Simulation summary

| formula | symmetry | case | theory | result |
|---|---|---|---|---|
| Bi7Sb | R3m, no. 160 | - | r2SCAN+D4 | energy of formation 0.00 eV/atom |
| BaCu2O3 | Cmmm, no. 65 | - | r2SCAN+rVV10 | largest atomic moment 0.50 μB; magnetisation 0.00 T; lead of parallel spins over the best other order -95 meV per magnetic atom |
| PmSmN2 | R-3m | compare: mixture | PBE against the same mixture | energy in PBE above the mixture of its competing phases 1 meV per atom |
| Ti2Nb2Ga | I4/mmm, no. 139 | - | DFT-r2SCAN | net moment 0.36 μB/atom |